Computed values

compound  space group  functional  states at Fermi level with spin-orbit coupling [per eV per atom]
RhZnBi2O6  R3, No. 146  r2SCAN  0.29
BiMgCa2N  P4/mmm, No. 123  r2SCAN  0.015
Sr2Ir3O9  I23  r2SCAN  0.34
IrGaSr3O7  Cm, No. 8  r2SCAN  0.24
InRhFeHf  F-43m, No. 216  r2SCAN  0.37
Ir2La4Sb  Cmcm, No. 63  r2SCAN  0.76
IrCs4O6  R-3c, No. 167  r2SCAN  0.29
InBiTe2  R3m, No. 160  r2SCAN+rVV10  0.04